{"formula": "TiSi2O6", "sg": "C222, #21", "case": "+4.5% [001]/[100] shear strain", "xc": "DFT-PBE", "energy relative to the unstrained cell [meV/atom]": 2.151, "shear stress [GPa]": 1.092}
{"formula": "Ge4S2SeTe", "sg": "Cm", "xc": "DFT (LDA)", "theoretical band gap [eV]": 0.78}
{"formula": "AlCu", "sg": "Pmmn, #59", "case": "(010) biaxial strain, ε = +1.2%", "xc": "DFT-PBE", "lattice constant a [Å]": 2.911, "lattice constant b [Å]": 3.638, "lattice constant c [Å]": 5.236, "density [g/cm³]": 5.423, "mean distance to the nearest neighbour [Å]": 2.559, "shortest distance from Al to its first shell of neighbours [Å]": 2.559, "observed": "unstrained AlCu (body-centered orthorhombic): density 5.13 g/cm³"}
{"formula": "ScInGaN3", "sg": "Cm, #8", "case": "(100) biaxial strain, ε = -1.6%", "xc": "DFT-PBEsol", "energy relative to the unstrained cell [meV/atom]": 5.848, "mean in-plane stress, positive in tension [GPa]": -4.082}
{"formula": "Ta2NbW2C5", "sg": "R-3m, #166", "xc": "PET-MAD-S 1.6 (machine-learned potential)", "formation energy [eV/atom]": -0.34}
{"formula": "Zn2Cd4SeTe5", "sg": "Pmm2", "case": "+0.8% biaxial strain in the (010) plane", "xc": "DFT-PBEsol", "theoretical smallest direct gap [eV]": 0.550}
{"formula": "ordered CuGa1.5Al1.5", "sg": "P-4m2, #115", "xc": "PET-MAD-S 1.6 (machine-learned potential)", "elastic constant C44 [GPa]": 10.56, "Poisson's ratio (Hill average)": 0.394, "longitudinal speed of sound in a polycrystal [km/s]": 4.438, "transverse speed of sound in a polycrystal [km/s]": 1.854, "elastic Debye temperature [K]": 254.5}
{"formula": "vanadium nitride", "sg": "Fm-3m, #225", "case": "with the lattice vectors of NbN", "xc": "DFT-PBEsol", "density of states within about 0.2 eV of the Fermi level [states/eV per atom]": 1.249, "spin polarisation near the Fermi level [%]": 38.43, "largest spin moment on one atom [μB]": 0.615}
{"formula": "Mn2PbNb2O9", "sg": "Cmc21, #36", "xc": "PBE+U", "formation energy [eV/atom]": -2.38}
{"formula": "Al3NO3", "sg": "R-3m, #166", "case": "uniaxially strained by +2% along [0001], zero transverse strain", "xc": "DFT-PBEsol", "remark": "without LO-TO splitting", "highest zone-center phonon frequency [cm-1]": 824}
{"formula": "ordered InP0.25As0.75", "sg": "Pm, #6", "xc": "DFT-PBEsol", "lowest optical phonon at the zone centre (negative if imaginary) [cm⁻¹]": 40.28}
{"formula": "wurtzite CdSe", "sg": "P63mc", "xc": "DFT-PBEsol", "theoretical smallest direct gap [eV]": 0.526, "observed": "band gap 1.74 eV (α, 298 K)"}